| formula | symmetry | method | result |
|---|---|---|---|
| Cu2Al2Te3S | C2 | r2SCAN+SOC | Seebeck coefficient at zero doping and 900 K with 1/τ(E) ∝ DOS(E) -696 μV/K |
| intermetallic ScCu4In | F-43m | HSE06+SOC | Seebeck coefficient at zero doping and 300 K with 1/τ(E) ∝ DOS(E) -76 μV/K; Seebeck coefficient at zero doping and 600 K with 1/τ(E) ∝ DOS(E) -84 μV/K; Seebeck coefficient at zero doping and 900 K with 1/τ(E) ∝ DOS(E) -72 μV/K |